Computed values

## thermal ALD of Ru on Ru(0001) from RuH2(PF3)4, then O2, then H2, doses: 10 Pa for 2 s then 100 Pa for 10 s then 100 Pa for 10 s, with 5 s purges
a mean-field microkinetic model on r²SCAN+rVV10//rev-vdW-DF2 (worse than guessing on published processes) results
remark: this model missed its lab check; unlimited, CVD-like growth from an endless supply of gas, with solid RuO2 favoured; not yet steady
net Ru growth per cycle (100 °C): 0.20 atoms/nm²